Compound  Symmetry  Case  Method  N(E) within ~0.4 eV of EF [states/eV per atom]
TiMo3Se8  P-6m2  neutral H interstitial, 36-atom cell  r2SCAN meta-GGA  0.206